tetragonal GeTaY (P4/nmm, #129), (1 0 0) facet, 6.0 Å slab by PBEsol -> WF 3.8 eV
Hf₂Sn, thin (001)-oriented layer, with a thickness of about 14 Å by LDA -> WF 4.1 eV
AsBiSe₃, neutral Se-site vacancy (next to 3 As) in a sheet, 45-site supercell by WC (remark: doubtful) -> WF 4.4 eV
Rh2CoSe6, (100) film, about 9 Å thick (on the ordered crystal's own axes), with Te for the outermost Se by HSE06 -> WF 4.8 eV
tetragonal Ge₂LaNiPd (P4/nmm, #129), (1 0 0) facet, 6.3 Å slab by r2SCAN -> WF 3.8 eV
Au₂MgSc, thin (110)-oriented layer, ~9 Å thick, outermost Au replaced by Zn by r2SCAN -> WF 3.9 eV
trigonal Mg₃Pt₂Rh (P-3m1, #164), (10-10) facet, 3.8 Å slab by HSE06 -> WF 3.5 eV
tetragonal IrNb (P4/mmm, #123), (1 0 1) facet, 9.1 Å slab by rVV10 (remark: doubtful: the cells may differ in a second way, such as a distortion that only some of them made, so their differences needn't come from the stated change) -> WF 4.8 eV
tetragonal Al₄RhRu₃ (I4/mmm, #139), (1 0 0) facet, 8.4 Å slab by HISS -> WF 4.9 eV
monoclinic Hf₂MgS₄ (C2/m, #12), (0 0 1) facet, 11.0 Å slab by r2SCAN -> WF 4.8 eV
boron monoselenide, neutral B-site vacancy in a sheet, 36-site supercell by HSE06 (remark: doubtful) -> WF 5.5 eV
tetragonal Cu₄YZn₂ (I4/mmm, #139), (1 0 1) facet, 11.6 Å slab by vdW-DF3-opt1 -> WF 4.8 eV
tetragonal NiPt (I4₁/amd, #141), (0 0 1) facet, 3.8 Å slab by r2SCAN -> WF 5.4 eV
La3AuZn2, (110) film, about 8 Å thick, with Cu for the outermost Au by r2SCAN -> WF 3.0 eV
VP4 (C2/c), (001) surface, 10.8 Å film by MS1 -> WF 5.0 eV
Cu5In (Cmmm), (100) surface, 3.8 Å film by HSE06 -> WF 4.3 eV